DFT results

At the revPBE level, K$_{8}$Ag$_{2}$Au$_{2}$BiSb$_{3}$ in Cm, monoclinic (remark: doubtful: it includes the strain energy of another functional's geometry) shows a ΔH$_{mix}$ relative to K$_{4}$AgAuSb$_{2}$ (C2/m) and K$_{4}$AgAuBi$_{2}$ (C2/m) of 0.575 meV per atom.

According to r2SCAN+rVV10+SOC, the (001) surface of MnP-type PdSi in Pnma (18.3 Å film) has a density of states N(E) averaged over approximately E$_{F}$ ± 0.2 eV of 0.319 states/eV per atom.

According to r2SCAN meta-GGA, the (001) surface of ZrB$_{12}$ (zirconium boride) in Fm$\bar{3}$m, cubic (3.7 Å thick film) has a density of states N(E) averaged over approximately E$_{F}$ ± 0.2 eV of 0.477 states/eV per atom.

At the rev-vdW-DF2 level, a sheet of 3R-MoS2 in R3m (1 layer) shows an E$_{vac}$ − E$_{CBM}$ of 4.34 eV. In experiments on MoS2 (P63/mmc), the electron affinity is 4 eV.

At the DFT (PBEsol) level, CuAg$_{3}$Br$_{4}$ (copper silver bromide) in P$\bar{4}$3m, cubic shows a polycrystalline longitudinal sound velocity of 2.947 km/s, a transverse acoustic velocity v$_{T}$ in polycrystalline form of 0.975 km/s and a Debye temperature Θ$_{D}$ from the average sound velocity of 110.2 K.

At the DFT (PBE) level, ordered GaP$_{0.25}$As$_{0.75}$(010) in Cm, monoclinic (8.0 Å thick film) shows an average nearest-neighbor distance ⟨d$_{NN}$⟩ of 2.418 Å, a film thickness measured between the outermost atomic centers of 6.651 Å and a shortest nearest-neighbor distance of 2.355 Å.

According to PBE+D3(BJ), ordered Cd$_{0.5}$Hg$_{0.5}$BeS$_{2}$(11$\bar{2}$0) in P3m1, trigonal (3.7 Å thick film) has an E$_{vac}$ − E$_{CBM}$ of 3.26 eV.

According to MACE-MPA-0 (machine-learned potential), SiC(10$\bar{1}$0) in P6$_{3}$/mmc, hexagonal (9.9 Å thick film) has a surface formation energy of 1.65 J m⁻². In the lab, SiC (phase not stated) shows a mean surface energy of 2.8 J/m² (ceramic).

According to DFT (PBEsol), S substituting for N (site 3 of 3) in HfZrTiN$_{3}$ (hafnium zirconium titanium nitride) in C2, monoclinic (1 out of 15) has an energy of substitution of 2.25 eV.

At the DFT (PBE) level, ordered K$_{0.5}$Na$_{0.5}$ZnF$_{3}$ in Fm$\bar{3}$m, cubic (remark: doubtful) shows a directionally averaged hole effective mass (harmonic mean) of 1.137 m_0.

According to PBE0, marcasite-type FeSe$_{2}$ in Pnnm, orthorhombic (remark: doubtful) has a theoretical largest gap near E$_{F}$ of 2.439 eV and a theoretical occupied-unoccupied gap of 2.439 eV. In experiments on it, the band gap is 0.9 eV.

According to PBE+D3(BJ), cinnabar CdTe(10$\bar{1}$0) (9.1 Å thick film) (remark: doubtful: it includes the strain energy of another functional's geometry) has a surface formation energy of 0.58 J m⁻².

At the revPBE level, BaFe$_{2}$PAs(100) in I4mm, tetragonal (5.7 Å thick film) (remark: doubtful: it includes the strain energy of another functional's geometry) shows a surface formation energy of 1.27 J m⁻².

According to rSCAN, NaCl-type MgSe(001) (16.3 Å thick film) has an E$_{vac}$ − E$_{VBM}$ of 5.57 eV.

At the DFT (PBE) level, a neutral missing C atom in buetschliite (K$_{2}$CaC$_{2}$O$_{6}$) (vs. pure elements, 33 atoms/cell) shows a ΔE$_{f}$ of 7.82 eV.

At the r2SCAN meta-GGA level, intermetallic PdAg$_{3}$ in P$\bar{6}$m2, hexagonal shows an a-axis length of 2.852 Å, a cell parameter along the c axis of 9.465 Å, a density of 10.71 g cm⁻³, an average nearest-neighbor distance ⟨d$_{NN}$⟩ of 2.841 Å and a shortest nearest-neighbor distance of 2.838 Å.